First-principles data

formula; symmetry; system; theory; ΘD (elastic) [K]
PbSi4O9; P-6c2; -; DFT (PBEsol); 497.7
MoV₄Hf; #65; at the lattice parameters of TiV₄Mo; r2SCAN meta-GGA; 380.9
ordered In₀.₃₇₅Al₀.₆₂₅P₀.₁₂₅As₀.₈₇₅; #6; -; MACE-MPA-0 (machine-learned potential); 291.7
Bi₂TaYO₈; #71; -; SevenNet-0 (machine-learned potential); 346.6
MgLi₂I₄; #65; -; DFT (PBEsol); 177.4
Hf5C4P; Immm; -; DFT (PBEsol); 512.4
Ba2WTiO6; Fm-3m; -; HSE06 hybrid DFT; 512.5
AuLa; #62; -; DFT (PBEsol); 153.7